TiV2Pt (#131) was studied in r2SCAN meta-GGA, where its degree of current spin polarization (negative when minority-spin dominated) equals 0.00 %, its min. plasma freq. over all directions equals 2.60 eV, its largest principal plasma frequency equals 3.77 eV, its ρλ figure of merit equals 15.2 10⁻¹⁶ Ω m², its minimum ρλ over the transport axes equals 10.0 10⁻¹⁶ Ω m² and its resistivity times electron mean free path along the axis where the product is largest equals 20.6 10⁻¹⁶ Ω m².
RbHf6(CN2)2F21 (#12) was studied in r2SCANh (remark: without LO-TO splitting), where its top zone-centre optical mode equals 2245 cm-1.
nickel metavanadate (#14) was studied in r2SCANh, where its calculated Eg (direct) equals 2.72 eV, its mass density equals 4.70 g/cm³ and its decomposition energy ΔEd (compound minus competing phases) equals 36 meV atom⁻¹.
TiOSe (#87) (temperature: 300) was studied in Boltzmann equation in r2SCAN+rVV10, where its average phonon linewidth-to-frequency ratio at room temperature from the Boltzmann transport equation with r2SCAN equals 5.20 % and its proportion of κL due to wave-like phonon tunnelling at room temperature (Boltzmann equation, r2SCAN) equals 12.00 %.